Calculated properties

When tetragonal Sr<sub>2</sub>SiGeO<sub>6</sub> in P4/mmm, no. 123 (superlattice period 1 + 1) is calculated with PBEsol, the polycrystalline transverse sound velocity is 4.883 km/s and the Θ<sub>D</sub> (elastic) is 736.4 K.